barium disilicate (BaSi2O5) in Pnma, no. 62 by DFT (r2SCAN) → hole Fröhlich mass 4.5 m_0, electron Fröhlich mass 0.48 m_0
CuBSeS in Cc, no. 9 by DFT (r2SCAN) → hole Fröhlich mass 0.54 m_0, electron Fröhlich mass 0.45 m_0
4H-zinc monosulfide in P6_3mc, no. 186 by DFT (r2SCAN) → hole Fröhlich mass 0.92 m_0, electron Fröhlich mass 0.20 m_0
stannite Cu2HgGeS4 in I-42m, no. 121 by DFT (r2SCAN) → hole Fröhlich mass 0.56 m_0, electron Fröhlich mass 0.083 m_0
HgBeSe2 in Pna2_1, no. 33 by DFT (r2SCAN) → hole Fröhlich mass 0.65 m_0, electron Fröhlich mass 0.15 m_0
zircon-type ScPO4 in I41/amd by DFT (r2SCAN) → hole Fröhlich mass 3.1 m_0, electron Fröhlich mass 6.4 m_0
Hf7TiO16 in P1 by DFT (r2SCAN) → hole Fröhlich mass 2.3 m_0, electron Fröhlich mass 14 m_0
ordered Ga0.5Al0.5Sb in I-42d, no. 122 by DFT (r2SCAN) → hole Fröhlich mass 0.34 m_0, electron Fröhlich mass 0.19 m_0
Cs2PdI2Cl4 in I4/mmm, no. 139 by DFT (r2SCAN) → hole Fröhlich mass 1.7 m_0, electron Fröhlich mass 0.36 m_0
MgHg2CdS4 in I-42m, no. 121 by DFT (r2SCAN) → hole Fröhlich mass 0.66 m_0, electron Fröhlich mass 0.14 m_0
CuAu-I ordered In0.5Ga0.5As by DFT (r2SCAN) → hole Fröhlich mass 0.25 m_0, electron Fröhlich mass 0.029 m_0
ordered CdTe0.5Se0.5 in I-42d, no. 122 by DFT (r2SCAN) → hole Fröhlich mass 0.49 m_0, electron Fröhlich mass 0.092 m_0